First-principles data

Compound & System & Functional & Remark & 0 K thermochemical limit for the reaction [eV] \\
\hline
ionizing electron–MnCl(CO)$_{4}$ collision producing MnCl(CO)$_{3}$ + CO⁺ + 2e in the gas phase & - & r2SCAN-D4//ωB97X-D3(BJ) & not checked against measurements & 14.95 \\
gas-phase dissociative ionization e⁻ + GeCl(OEt) → GeCl⁺ + OEt + 2 e⁻ & - & CCSD(T)//ωB97X-D3(BJ) & not checked against measurements; a structure keeps a stray imaginary mode & 11.39 \\
the gas-phase dissociative ionization e⁻ + WF5(OtBu) → WF5 + OtBu⁺ (rearranged) + 2 e⁻ & - & PBE0-D3(BJ)//ωB97X-D3(BJ) & not checked against measurements & 9.93 \\
gas-phase dissociative electron attachment e⁻ + FeCpEt(CO) → FeCp(CO)⁻ + C2H5 & - & ωB97M-V//ωB97X-D3(BJ) & not checked against measurements; a ground state's spin is unsure; spin-contaminated & 1.15 \\
gas-phase ion-pair process e⁻ + RhO(OH)$_{2}$ → RhO(OH)⁺ + OH⁻ + e⁻ & - & r2SCAN-D4//ωB97X-D3(BJ) & not checked against measurements & 10.99 \\
gas-phase EI fragmentation pathway MnBr(CO)$_{4}$ + e⁻ → [MnBr(CO)$_{3}$]⁺ + CO + 2e⁻ & - & r2SCAN-D4//ωB97X-D3(BJ) & not checked against measurements & 9.53 \\
ionizing electron–AlCl(NCO) collision producing AlCl + NCO⁺ + 2e in the gas phase & - & r2SCAN-D4//ωB97X-D3(BJ) & not checked against measurements & 15.13 \\
gas-phase dissociative attachment (e + C$_{6}$F$_{12}$O → C$_{2}$F$_{5}$⁻ + (CF$_{3}$)$_{2}$CFCO) & parent molecule: perfluoro(2-methyl-3-pentanone) & PBE0-D3(BJ)//ωB97X-D3(BJ) & not checked against measurements & 1.46 \\
gas-phase dissociative ionization e⁻ + B(NHMe)3 → B(NHMe)2 + NHMe⁺ (rearranged) + 2 e⁻ & - & ωB97M-V//ωB97X-D3(BJ) & not checked against measurements & 11.08 \\
gas-phase reaction e + B(CO) → B⁺ + CO + 2e & - & B2GP-PLYP-D3(BJ)//ωB97X-D3(BJ) & not checked against measurements & 9.46 \\
electron-impact ionization of [CuBr]2(g) with fragmentation (ion: CuBr⁺, neutral: CuBr, outgoing electrons: 2) & - & CCSD(T)//ωB97X-D3(BJ) & not checked against measurements & 12.00 \\
gas-phase ion-pair dissociation e⁻ + CF$_{2}$Cl$_{2}$ → CFCl$_{2}$⁺ + F⁻ + e⁻ & - & PBE0-D3(BJ)//ωB97X-D3(BJ) & not checked against measurements & 9.74 \\
the gas-phase ion-pair formation e⁻ + RuCl(CO) → Ru(CO)⁺ + Cl⁻ + e⁻ & - & CCSD(T)//ωB97X-D3(BJ) & not checked against measurements; a ground state's spin is unsure & 7.64 \\
gas-phase dissociative electron attachment e⁻ + SbH2(tBu) → SbH(tBu)⁻ + H & - & B2GP-PLYP-D3(BJ)//ωB97X-D3(BJ) & not checked against measurements & 1.57 \\
the gas-phase dissociative ionization e⁻ + NiF → Ni⁺ + F + 2 e⁻ & - & ωB97M-V//ωB97X-D3(BJ) & not checked against measurements & 11.99 \\
the gas-phase ion-pair formation e⁻ + SiMe3I → SiMe3⁺ + I⁻ + e⁻ & - & B2GP-PLYP-D3(BJ)//ωB97X-D3(BJ) & not checked against measurements & 6.76 \\
dissociative electron attachment to gas-phase CH$_{2}$(SiCl$_{3}$)$_{2}$ producing SiCl$_{3}$CH$_{2}$⁻ and SiCl$_{3}$ & parent molecule: bis(trichlorosilyl)methane & PBE0-D3(BJ)//ωB97X-D3(BJ) & not checked against measurements & 1.75 \\
the gas-phase dissociative ionization e⁻ + SiH3(NHtBu) → SiH3⁺ + NHtBu + 2 e⁻ & - & B2GP-PLYP-D3(BJ)//ωB97X-D3(BJ) & not checked against measurements & 12.10 \\
gas-phase ion-pair formation e⁻ + Ru(PhEt)(dmbd) → Ru(PhEt)⁻ + dmbd⁺ + e⁻ & PhEt: ethylbenzene, dmbd: 2,3-dimethylbutadiene & r2SCAN-D4//ωB97X-D3(BJ) & not checked against measurements & 11.29 \\
reaction Zn(SiCl$_{3}$)Cl(g) + e⁻ → Zn(SiCl$_{3}$)⁻(g) + Cl(g) & - & ωB97M-V//ωB97X-D3(BJ) & not checked against measurements & 2.04 \\
reaction P(NH$_{2}$)(g) + e⁻ → P(g) + NH$_{2}$⁺(g) + 2e⁻ & - & CCSD(T)//ωB97X-D3(BJ) & not checked against measurements; a ground state's spin is unsure & 14.12 \\
gas-phase ion-pair dissociation e⁻ + CoCl$_{2}$(PH$_{3}$) → CoCl(PH$_{3}$)⁺ + Cl⁻ + e⁻ & - & PBE0-D3(BJ)//ωB97X-D3(BJ) & not checked against measurements & 7.54 \\
dissociative electron ionisation of an isolated RhHCl$_{2}$ molecule giving neutral RhHCl, Cl⁺ and 2 outgoing electrons & - & B2GP-PLYP-D3(BJ)//ωB97X-D3(BJ) & not checked against measurements; a ground state's spin is unsure & 15.74 \\
gas-phase dissociative ionization e⁻ + Zr(vinyl)(OMe)3 → Zr(vinyl)(OMe)2 + OCH3⁺ (rearranged) + 2 e⁻ & - & ωB97M-V//ωB97X-D3(BJ) & not checked against measurements & 12.06 \\